First-principles data

We ran ωB97M-V//r2SCAN+rVV10 on the ligand transfer F* + TiCl4 → Cl* + TiFCl3, which hands Cl to a top Al atom (originally bonded to 6 F; already with 1 Cl in place of as many F) on alpha-AlF₃ (01-12), 6-fold coordinated site (in-plane supercell area: 1.92 nm2) (remark: not checked against measurements; the ligand ends on another atom) and found that its reaction energy (from the separated reactants to the separated products) is 0.07 eV.
We ran r2SCAN+rVV10//rev-vdW-DF2 on *CH₂C(O)CHC(CH)O → *CH₂C(O)CHC(C)O + *H over Rh(100) (remark: not checked against measurements) and found that its reaction energy (each species adsorbed separately) is -0.04 eV.
When the reaction Ru(dmpd)2* → Ru(dmpd)* + dmpd* on Ru(10-11) (dmpd: 2,4-dimethylpentadienyl) is calculated with rev-vdW-DF2 (remark: this method puts whole depositions too far uphill), the reaction energy (each species adsorbed separately) is -3.90 eV.
When the etch step (*Ge)GeBr3 + HBr(g) → *GeH + GeBr4(g) (HBr breaking the last Ge-Ge back bond; once the site has reacted with 2 Br2) on (2×1)-reconstructed Ge(100) surface with each dimer atom capped by a single Br (lateral cell size: 1.28 nm²) is calculated with rev-vdW-DF2//r2SCAN+rVV10 (remark: not checked against measurements; includes the strain of a crowded layer; may include the relief of strain in an etched pit; other bonds change too), the reaction energy (from the separated reactants to the separated products) is -1.82 eV, the reaction energy (from the separated reactants to the adsorbed products, before desorption) is -2.17 eV and the desorption energy of the gaseous product is 0.35 eV.
We ran r2SCAN on r2SCAN+rVV10 geometries on the reaction Sn-O + NH3 → Sn-NH2 + H-O of one molecule with one Sn-O bond in amorphous SnO2 (at one 2.05 Å bond picked for a low transition state, with the attacked Sn bonded to 5 O, and the leaving O to 3 Sn at angles of 106° and 126° to the bond) (remark: the same calculation in r2SCAN+rVV10 missed its lab check on reaction energies; a learned potential made the glass; other bonds change too; the search is unsure in glasses with a metal; the attacked bond doesn't fully break) and found that its reaction energy (from the free gas and the empty glass, negative if favourable) is 0.17 eV.
We ran rev-vdW-DF2 on the formation of AlF* and CH₃CH(CH₂)CH₃* from Al(CH₃CH(CH₂)CH₃)F* on the NiAl(100) surface terminated by aluminum (remark: this method puts whole depositions too far uphill) and found that its reaction energy (each species adsorbed separately) is -0.39 eV.
When the dissociation of adsorbed SiH₃OCH₃ into adsorbed SiH₂OCH₃ and adsorbed H on the Si-terminated (021) surface of ZrSi₂ (c < a < b setting) is calculated with RPBE//rev-vdW-DF2 (remark: not checked against measurements), the reaction energy (each species adsorbed separately) is -1.16 eV.
We ran r2SCAN+rVV10//rev-vdW-DF2 on the reaction RhCl2* → RhCl* + Cl* on Al/Rh-terminated RhAl(110) precovered with 4.9 I per nm² (1.01 nm² cell) (remark: this method puts whole depositions too far uphill) and found that its reaction energy (each species adsorbed separately) is -0.49 eV.